Simulation summary

Task: estimate the rMS-RPBEl result for AgPdO2 [Pmmm].
Answer: density of states within about 0.2 eV of the Fermi energy 0.404 states/eV per atom and average Fermi velocity 3.374 10⁵ m/s

Task: estimate the LDA (VWN) result for TaW2Ru [Pm].
Answer: density of states within about 0.2 eV of the Fermi energy 0.884 states/eV per atom and average Fermi velocity 4.001 10⁵ m/s